First-principles data

According to r2SCAN, Y8PtAg2 (C2/m) has a main component V_zz of the EFG tensor at Ag of -10.3 ×10²¹ V/m² and an asymmetry parameter η of the Ag EFG tensor of 0.59.

According to r2SCAN+rVV10, Ag7SnTe6 (R3) has a number of electrons in occupied 4d states per Ag atom of 9.9, an E_F-referenced center of mass of the occupied Ag 4d partial DOS of -4.31 eV, a number of electrons in occupied 5s states per Sn atom of 1.6, an E_F-referenced center of mass of the occupied Sn 5s partial DOS of -6.85 eV, a number of electrons in occupied 5p states per Sn atom of 2.1 and a number of electrons in occupied 5s states per Te atom of 1.8.